Calculated properties

The neutral Ca vacancy in SrCa2Pd2 (space group P4/mbm, No. 127) (simulation box of 30 atoms) was studied in HSE06, where its density of states within about 0.4 eV of the Fermi level equals 0.405 states/eV per atom.
Within rMGGAC, C14 Be2W (space group P63/mmc, No. 194) is found to have a density of states within about 0.4 eV of the Fermi level of 0.199 states/eV per atom.
Within PBEsol, CuTiGe (space group I4/mmm, No. 139) is found to have a density of states within about 0.4 eV of the Fermi level of 0.430 states/eV per atom.
In incorporated on the Zn sublattice (site 2 of 2) in Rh3Zn (space group R-3m, No. 166) (substitution level 1/9) was studied in HSE06, where its density of states within about 0.4 eV of the Fermi level equals 0.607 states/eV per atom.
Within vdW-DF2, Co incorporated on the Fe sublattice (site 2 of 4) in TaNb2Fe8Al (space group P3m1, No. 156) (substitution level 1/24) is found to have a density of states within about 0.4 eV of the Fermi level of 1.241 states/eV per atom, a spin polarisation near the Fermi level of -4.80 %, a net spin moment of the cell of 26.8 μB and a largest spin moment on one atom of 1.439 μB.
FeRu4Co4Ni (space group P4/m) was studied in PBEsol+SOC, where its density of states within about 0.4 eV of the Fermi level equals 1.369 states/eV per atom, its largest spin moment on one atom equals 2.559 μB and its largest orbital moment on one atom, in size equals 0.060 μB.
Within HSE06, TiPt5P (space group P4/mmm, No. 123) is found to have a density of states within about 0.4 eV of the Fermi level of 0.417 states/eV per atom.
Within TASK, NiOsAl4B4 (space group P4/m, No. 83) is found to have a density of states within about 0.4 eV of the Fermi level of 0.202 states/eV per atom.
Ti2TaSi5Ge (space group P1, No. 1) was studied in WC, where its density of states within about 0.4 eV of the Fermi level equals 0.323 states/eV per atom.
Within r2SCAN, V2Se3 (space group C2/m) is found to have a density of states within about 0.4 eV of the Fermi level of 0.463 states/eV per atom.
Co3Ni5Ge8 (space group Pm, No. 6) was studied in LDA, where its density of states within about 0.4 eV of the Fermi level equals 0.424 states/eV per atom.
Within HSE06, A15 Nb3Ir is found to have a density of states within about 0.4 eV of the Fermi level of 0.498 states/eV per atom.
Within r2SCAN+rVV10, Fe2Co3Ge (space group P-3m1, No. 164) is found to have a density of states within about 0.4 eV of the Fermi level of 0.306 states/eV per atom, a spin polarisation near the Fermi level of -3.73 % and a largest spin moment on one atom of 3.173 μB.
Within r2SCAN+rVV10, VNi7 (space group Fm-3m, No. 225) (remark: doubtful) is found to have a density of states within about 0.4 eV of the Fermi level of 1.068 states/eV per atom, a spin polarisation near the Fermi level of -60.06 % and a largest spin moment on one atom of 0.968 μB.
Within HISS, Ge incorporated on the In sublattice (10-fold site) in BaRh2In9 (space group P6/mmm, No. 191) (substitution level 1/18) is found to have a density of states within about 0.4 eV of the Fermi level of 0.236 states/eV per atom.
Sr2CaAu (space group Pnma, No. 62) was studied in optB86b-vdW, where its density of states within about 0.4 eV of the Fermi level equals 0.935 states/eV per atom.
Within SG4, a neutral Zn antisite on the Au site in Y2AuZn (space group Fm-3m, No. 225) (simulation box of 32 atoms) is found to have a density of states within about 0.4 eV of the Fermi level of 0.783 states/eV per atom.
Within r2SCAN+rVV10, the neutral Rh vacancy in SrRhGeSi2 (space group I4mm, No. 107) (simulation box of 25 atoms) is found to have a density of states within about 0.4 eV of the Fermi level of 0.348 states/eV per atom.
W substituting for Ta in TaSi2 (space group P3112) (1 in 9) was studied in PBEsol, where its density of states within about 0.4 eV of the Fermi level equals 0.304 states/eV per atom.
Sc2Fe3Si (space group P63/mmc, No. 194) was studied in r2SCAN+rVV10, where its density of states within about 0.4 eV of the Fermi level equals 0.721 states/eV per atom, its spin polarisation near the Fermi level equals -35.29 % and its largest spin moment on one atom equals 2.311 μB.
Na incorporated on the Ba sublattice in cubic perovskite BaMoO3 (doped with 7.14% sodium) was studied in OFR2, where its density of states within about 0.4 eV of the Fermi level equals 0.401 states/eV per atom.
Pd16AgAu (space group C2/m, No. 12) was studied in PBEsol, where its density of states within about 0.4 eV of the Fermi level equals 1.635 states/eV per atom and its energy of mixing from Pd8Au and Pd8Ag in the I4/mmm structure equals -0.208 meV/atom.
TbTi2Ga4 (space group I4/mmm) was studied in v2-sregTM, where its density of states within about 0.4 eV of the Fermi level equals 1.161 states/eV per atom, its spin polarisation near the Fermi level equals -33.05 % and its largest spin moment on one atom equals 5.811 μB.
Ga incorporated on the Al sublattice in Ag5Al2 (space group P-1, No. 2) (substitution level 1/8) was studied in HSEsol, where its density of states within about 0.4 eV of the Fermi level equals 0.238 states/eV per atom.
Within PBEsol, Pb substituting for Sn in Sr3Ru4Sn4 (space group I-43m) (12.5% Pb) is found to have a density of states within about 0.4 eV of the Fermi level of 0.698 states/eV per atom.
Within BEEF-vdW, Ba3Sc2NbO9 (space group P-3m1, No. 164) is found to have a density of states within about 0.4 eV of the Fermi level of 0.571 states/eV per atom.
La6SiP2Se3 (space group C2/m, No. 12) was studied in HSE06, where its density of states within about 0.4 eV of the Fermi level equals 0.279 states/eV per atom.
A neutral Ag-on-Sn antisite in Ag3SnSe3 (space group R-3) (28-atom cell) was studied in vdW-DF, where its density of states within about 0.4 eV of the Fermi level equals 0.256 states/eV per atom.
Within PBEsol, Ga substituting for Al (site 4 of 4) in Pt3Ni4Al7 (space group P4/mmm) (7.14% Ga) is found to have a density of states within about 0.4 eV of the Fermi level of 0.396 states/eV per atom.
Within TM, a neutral Nb vacancy in HfNbAu (space group P4/nmm) (24-atom cell) is found to have a density of states within about 0.4 eV of the Fermi level of 0.758 states/eV per atom.
Cd incorporated on the Al sublattice in β1-Cu3Al (doped with 12.5% cadmium) was studied in vdW-DF-C09, where its density of states within about 0.4 eV of the Fermi level equals 0.267 states/eV per atom.
Within TM, Nb3TeSe (space group Fmm2, No. 42) (remark: doubtful: the average over energy may be far from the value at the Fermi level itself, and can even change the other way) is found to have a density of states within about 0.4 eV of the Fermi level of 0.562 states/eV per atom.